{"compound": "hexagonal delafossite AgFeO2", "method": "r2SCAN+U", "vibrational free energy (50 K) [meV/atom]": 57, "vibrational free energy (100 K) [meV/atom]": 54, "vibrational free energy (200 K) [meV/atom]": 42, "vibrational free energy (298 K) [meV/atom]": 23, "vibrational free energy (600 K) [meV/atom]": -76, "vibrational free energy (1000 K) [meV/atom]": -264}
{"compound": "monoclinic Bi2 Ir1", "space_group": "P2_1/c", "system": "holes", "method": "r2SCAN with spin–orbit coupling", "remark": "The undoped crystal's own electrons and holes change the coefficient by 10 μV/K or more up to 10²⁰ per cm³ at 300 K, up to 10²⁰ at 600 K and up to 10²¹ at 900 K, and the second set's often at heavier doping and lower temperature too. Those values, of which some even have their sign reversed, hang on the overlap, and on giving electrons and holes the same relaxation time. HSE06 gives these bands a gap of 0.07 eV", "highest power factor over relaxation time (with a coefficient of at least 100 microvolt per K, 300 K) [×10¹⁰ W/(m K² s)]": 14}
{"compound": "orthorhombic Co1 Cs1 Ho1 Se3", "space_group": "Cmcm", "system": "absolute temperature 300 K", "method": "r2SCAN+rVV10", "frequency below which heat is carried in 100 nm grains (50%) [cm-1]": 48, "frequency below which heat is carried in 100 nm grains (90%) [cm-1]": 109}
{"compound": "monoclinic Dy2 O12 W3", "space_group": "C2/c", "system": "absolute temperature 600 K", "method": "r²SCAN", "lattice thermal conductivity (a) [W/(m K)]": 1.3, "lattice thermal conductivity (b) [W/(m K)]": 1.3, "lattice thermal conductivity (c) [W/(m K)]": 1.3}
{"compound": "monoclinic ordered Cd0.5Zn0.5Te0.25Se0.75", "space_group": "C2", "method": "r2SCAN+rVV10 and r2SCAN", "elastic constant (C11) [GPa]": 81.1, "elastic constant (C12) [GPa]": 48.4, "elastic constant (C13) [GPa]": 38.0, "elastic constant (C22) [GPa]": 74.1, "elastic constant (C23) [GPa]": 49.6, "elastic constant (C33) [GPa]": 85.1}
{"compound": "MnThTe3", "space_group": "Cmcm", "system": "at 300 K", "method": "r2SCAN+rVV10", "median speed (heat carriers along the best direction) [km/s]": 1.6, "median lifetime (heat carriers along the best direction) [ps]": 5.4}
{"compound": "monoclinic Co1 F2 O2", "space_group": "P2/c", "method": "r2SCAN+U+rVV10 and HSE06", "highest polar longitudinal frequency [cm-1]": 1586}
{"compound": "orthorhombic Cd1 O3 Se1", "space_group": "Pnma", "system": "absolute temperature 600 K", "method": "r²SCAN", "lattice thermal conductivity within one 100 nm grain (a) [W/(m K)]": 1.4, "lattice thermal conductivity within one 100 nm grain (b) [W/(m K)]": 1.9, "lattice thermal conductivity within one 100 nm grain (c) [W/(m K)]": 2.0}